Bi₃Ni₄PTe₄ (P3m1) by rVV10 -> mean atomic volume 24.1 A^3/atom
Sn₂Si₃Ge₃ (Pm) by DFT-r2SCAN -> mean atomic volume 24.6 A^3/atom